Simulation summary

formula & space group & case & method & remark & isotropic hyperfine parameter a(⁶⁹Ga) [MHz] & ⁶⁹Ga anisotropic hyperfine parameter b (A∥ = a + 2b) [MHz] \\
\hline
zinc-blende GaP & F-43m & N on P's site next to a vacancy of Ga, charge -2, spin 1/2, about C1 symmetry, nucleus: Ga with 4 P at 2.34 to 2.38 Å, 2.34 Å from the atom with the most spin & PBEsol on HSE06 geometries & the isotropic part lacks core polarization & -20.5 & 1.49 \\
wurtzite GaN & P63mc & Sc on Ga's site next to a vacancy of N, charge -1, spin 1, about Cs symmetry, nucleus: Ga with 3 N at 1.99 to 2.01 Å, 2.89 Å from the atom with the most spin, mean of 2 alike & r²SCAN on HSE06 geometries & the ground state is unsure; the isotropic part lacks core polarization; in a test radical the isotropic part was over 25% off the all-electron value & 741 & 23.8 \\
β-Ga2O3 & C2/m & vanadium (V, which isn't a vacancy) on Ga's site, charge +1, spin 1/2, on the Ga site with 6 O at a mean 2.00 Å, about Cs symmetry, nucleus: Ga with 6 O at 1.93 to 2.08 Å, 3.07 Å from the atom with the most spin, mean of 2 alike & HSE & the isotropic part lacks core polarization & 77.4 & 2.20 \\
zinc-blende GaAs & F-43m & Na on Ga's site, charge -1, spin 1/2, about C3v symmetry, nucleus: Ga with 4 As at 2.44 to 2.45 Å, 5.84 Å from the atom with the most spin, mean of 3 alike & r²SCAN on HSE06 geometries & the isotropic part lacks core polarization; in a test radical the isotropic part was over 25% off the all-electron value & 13.5 & 4.47 \\